{"formula": "β-Si3N4(0001) with 6.0 surface NH2 and 6.0 surface NH species per square nanometre", "case": "reaction N-H* + N-Si(SiCl3)Cl2* → (N)2Si(SiCl3)Cl* + HCl (later ligand exchange; following N-H* + Si2Cl6 → N-Si(SiCl3)Cl2* + HCl; the grafted Si is bonded to one NH of the surface; SiCl3 = trichlorosilyl), 1.50 nm² slab cell", "xc": "RPBE//r2SCAN+rVV10", "remark": "not checked against measurements; may be largely strain; other bonds change too", "reaction energy (to the separated products) [eV]": 1.44, "reaction energy (to the adsorbed products, before desorption) [eV]": 0.97, "desorption energy of the gaseous product [eV]": 0.47}
{"formula": "amorphous SiO2 with 4.1 OH per nm²", "case": "reaction Ru(tmm)(CO)3 → Ru(tmm)(CO)2* + CO (Ru(tmm)(CO)3 = tricarbonyl(trimethylenemethane)ruthenium) at a full inhibitor layer of CF3COOH (bound by CF3COOH + OH* → C2O2F3* + H2O; 3.4 per nm²), 1.45 nm² cell", "xc": "r2SCAN+rVV10", "remark": "not checked against measurements; one patch of a glass that a learned potential made; the slab has a lower form", "reaction energy (from the separated reactants to the adsorbed products) [eV]": 1.41}